Calculated properties

Compound & Space group & Method & Theoretical band gap [eV] \\
\hline
Cl1 Cs1 H1 Rb1 & #160 & hybrid DFT (HSE06) & 4.19 \\